Simulation summary

NaSbOCl4 (C2/m, monoclinic) by r2SCAN+D3(BJ) → harmonic mean of the directional hole effective masses 2.294 m_e, modulus of rigidity (Hill average) 15.70 GPa, polycrystalline Young's modulus (Hill) 39.77 GPa, Hill-averaged Poisson ratio 0.267
BaAu2Sn (R-3m) by MS-PBEl → mean atomic volume 27.9 Å^3/atom